Simulation summary

* rhombohedral ordered Cd<sub>0.5</sub>Zn<sub>0.25</sub>Hg<sub>0.25</sub>S<sub>0.5</sub>Se<sub>0.5</sub> [No. 160], superlattice, 1/1 stacking: AM05 formation energy -0.50 eV per atom
* Si6GeCSn4 [Pc], 2 + 2 superlattice: LAK (remark: doubtful: it includes the strain energy of another functional's geometry) formation energy 0.33 eV per atom
* hexagonal ordered W<sub>0.5</sub>Mo<sub>0.5</sub>Se<sub>2</sub> [No. 187]: optB86b-vdW (remark: doubtful: it includes the strain energy of another functional's geometry) formation energy -0.62 eV per atom
* trigonal ordered In<sub>0.5</sub>Ga<sub>0.5</sub>Sb [No. 156], superlattice, 4/4 stacking: AM05 (remark: doubtful: it includes the strain energy of another functional's geometry) formation energy -0.10 eV per atom
* tetragonal ordered ThSi<sub>0.5</sub>Ge<sub>0.5</sub>Te [No. 129], superlattice, 2/2 stacking: SevenNet-0 (machine-learned potential) formation energy -0.97 eV per atom
* hexagonal Ni-Pd compound NiPd [No. 187], superlattice, 1/1 stacking: PBEsol formation energy 0.10 eV per atom
* half-Heusler ZrNiGe [F-43m]: PBE (remark: doubtful: it includes the strain energy of another functional's geometry) formation energy -0.75 eV per atom
* TiMoSiGe [P-6m2], 4 + 4 superlattice: PBE formation energy -0.30 eV per atom
* monoclinic ZrHf<sub>3</sub>SiCN<sub>2</sub> [No. 6], superlattice, 1/1 stacking: PET-MAD-S 1.6 (machine-learned potential) formation energy -1.20 eV per atom
* NiCuIn [P3m1]: r2SCAN (remark: doubtful: it includes the strain energy of another functional's geometry) formation energy 0.27 eV per atom
* monoclinic tin tetrachloride [No. 13]: PET-OMAD-S+D3(BJ) (machine-learned potential) formation energy -1.04 eV per atom
* Cd3ZnS2Te2 [Pm]: WC formation energy -0.45 eV per atom